Formula & Symmetry & Case & Theory & Remark & Result \\
\hline
α-Al$_2$O$_3$ & - & Hf-Hf pair (HfAl–HfAl), charge +1, spin 1/2, about D3 symmetry, nucleus: O with 4 Al at 1.87 to 1.98 Å, 3.59 Å from the atom with the most spin, mean of 3 alike & PBEsol on HSE06 geometries & - & isotropic ¹⁷O hyperfine coupling a -1.73 MHz; axial ¹⁷O hyperfine coupling b (A∥ = a + 2b) -0.21 MHz; quadrupole coupling eQVzz/h of ¹⁷O 2.19 MHz; net spin on the atom (in its Voronoi cell) 0.000 electrons \\
monoclinic HfO$_2$ & P2$_1$/c & W-vacancy pair (WHf–VO), charge +1, spin 1/2, on the O site with 4 Hf at a mean 2.20 Å, about C1 symmetry, nucleus: O with 1 W at 1.94 Å and 2 Hf at 2.13 to 2.16 Å, 1.94 Å from the atom with the most spin & DD-PBE0 on HSE06 geometries & - & isotropic ¹⁷O hyperfine coupling a 1.63 MHz; axial ¹⁷O hyperfine coupling b (A∥ = a + 2b) -7.63 MHz; net spin on the atom (in its Voronoi cell) 0.053 electrons \\
m-ZrO$_2$ & - & Hf-Si pair (HfZr–SiZr), charge -1, spin 1/2, about C1 symmetry, nucleus: O with 3 Zr at 2.08 to 2.18 Å, 2.69 Å from the atom with the most spin & DD-PBE0 on HSE06 geometries & - & isotropic ¹⁷O hyperfine coupling a -24.7 MHz; axial ¹⁷O hyperfine coupling b (A∥ = a + 2b) -3.46 MHz; quadrupole coupling eQVzz/h of ¹⁷O 0.87 MHz; net spin on the atom (in its Voronoi cell) 0.038 electrons \\
Hf1 O4 Si1 & I4$_1$/amd & substitutional Sc on the Hf site (ScHf), charge 0, spin 1/2, about C1 symmetry, nucleus: O with 1 Si at 1.61 Å and 2 Hf at 2.12 to 2.26 Å, 2.63 Å from the atom with the most spin & r²SCAN on HSE06 geometries & a lower, rearranged state exists; in a test radical the isotropic part was over 25% off the all-electron value & isotropic ¹⁷O hyperfine coupling a -5.02 MHz; axial ¹⁷O hyperfine coupling b (A∥ = a + 2b) -9.39 MHz \\
A-type La$_2$O$_3$ & - & N-vacancy pair (NO–VO), charge 0, spin 1/2, on the O site with 6 La at a mean 2.73 Å and the O site with 4 La at a mean 2.39 Å, about Cs symmetry, nucleus: O with 4 La at 2.30 to 2.45 Å, 2.3 Å from the atom with the most spin & HSE06 & - & isotropic ¹⁷O hyperfine coupling a -4.70 MHz; axial ¹⁷O hyperfine coupling b (A∥ = a + 2b) -0.71 MHz; quadrupole coupling eQVzz/h of ¹⁷O -0.41 MHz; field-gradient asymmetry η 0.11; net spin on the atom (in its Voronoi cell) 0.005 electrons; net s spin on the atom (in its PAW sphere) 0.001 electrons \\
Hf1 O4 Zr1 & Pc & Mg-Ta pair (MgHf–TaHf), polar orthorhombic phase, Hf and Zr in alternate (001) planes, charge 0, spin 1/2, about C1 symmetry, nucleus: O with 2 Hf at 2.02 to 2.21 Å and 1 Zr at 2.17 Å, 2.62 Å from the atom with the most spin & PBEsol on HSE06 geometries & - & isotropic ¹⁷O hyperfine coupling a -8.04 MHz; axial ¹⁷O hyperfine coupling b (A∥ = a + 2b) -17.5 MHz; quadrupole coupling eQVzz/h of ¹⁷O 1.73 MHz; net spin on the atom (in its Voronoi cell) 0.110 electrons \\
rutile GeO$_2$ & P4$_2$/mnm & As-H pair ($\mathrm{As_{Ge}}$–$\mathrm{H_{i}}$), charge +1, spin 1/2, about C1 symmetry, nucleus: O with 2 Ge at 1.86 to 1.93 Å and 1 As at 1.91 Å, 1.91 Å from the atom with the most spin & PBEsol on HSE06 geometries & this charge is never the stable one & isotropic ¹⁷O hyperfine coupling a -85.1 MHz; axial ¹⁷O hyperfine coupling b (A∥ = a + 2b) -15.0 MHz; quadrupole coupling eQVzz/h of ¹⁷O 8.20 MHz; net spin on the atom (in its Voronoi cell) 0.095 electrons \\
alpha-quartz SiO$_2$ & P3$_2$21 & Hf-O pair ($\mathrm{Hf_{Si}}$–$\mathrm{O_{i}}$), charge +2, spin 1, about C1 symmetry, nucleus: O with 1 Si at 1.62 Å and 1 Hf at 1.93 Å, 2.57 Å from the atom with the most spin & PBEsol on HSE06 geometries & - & isotropic ¹⁷O hyperfine coupling a -5.54 MHz; axial ¹⁷O hyperfine coupling b (A∥ = a + 2b) -4.36 MHz; quadrupole coupling eQVzz/h of ¹⁷O -2.83 MHz; net spin on the atom (in its Voronoi cell) 0.054 electrons \\